Simulation summary

Q: What does PBE+D3(BJ) give for WReS₂Se₂ (R3m, #160)?
A: The cell volume per atom is 18 Å³ per atom.

Task: estimate the PBEsol result for SiSn (Fmmm) (-3.6% biaxial strain in the (010) plane).
Answer: unit-cell parameter a 3.983 Å, b 10.31 Å, c 10.60 Å, crystal density 4.481 g cm⁻³, mean nearest-neighbor separation 2.476 Å and minimum first-shell coordination distance d_min of Sn 2.591 Å